Li2InGaS4 (No. 121); PET-MAD-S 1.6+D3(BJ) (machine-learned potential); lowest q = 0 optical phonon frequency ν_opt (minus sign if imaginary): 91.94 cm-1
In3Al2Sb4As (Imm2); PET-OMat-S (machine-learned potential); lowest q = 0 optical phonon frequency ν_opt (minus sign if imaginary): 35.36 cm-1